DFT results

monoclinic AsSe₂ [No. 12] was studied in HSE06+D3, where its calculated bandgap energy equals 1.14 eV. tetragonal Au₈Ag [No. 139] was studied in MS0 (remark: doubtful: it includes the strain energy of another functional's geometry), where its ΔEf equals -0.01 eV/atom. The (010) surface of Pd3Au2Al [Cmmm] (12.4 Å film) was studied in HSE06 (remark: doubtful: it includes the strain energy of another functional's geometry), where its surface formation energy equals 1.41 J/m2. Within HSE06, rhombohedral Li₄BaAs₂ [No. 166] is found to have a calculated bandgap energy of 1.23 eV.